DFT results

According to DFT (r2SCAN), the Ti 2p core level of TiRu$_{7}$O$_{16}$ (Immm) (reference: titanium, in space group 194) has a binding energy shift of 1.86 eV and a screening part of the shift of 0.42 eV. According to DFT (r2SCAN), a-Fe$_{83}$B$_{17}$ (remark: a learned potential made the glass) has a Young's modulus of 158.361 GPa. According to HSE06 + SOC, positive charge carriers (holes) in tetradymite-type Sb$_{2}$Te$_{2}$Se has a Seebeck coefficient at 900 K (doping 1e+18 per cm³) of 25 μV/K. At the DFT (r2SCAN) level, BiIrO4 (C2/c) shows a rms displacement at 298 K (Bi, a) of 0.086 Å, a rms displacement at 298 K (Bi, b) of 0.069 Å, a rms displacement at 298 K (Bi, c) of 0.080 Å, a rms displacement at 298 K (Ir, a) of 0.053 Å, a rms displacement at 298 K (Ir, b) of 0.054 Å and a rms displacement at 298 K (Ir, c) of 0.051 Å.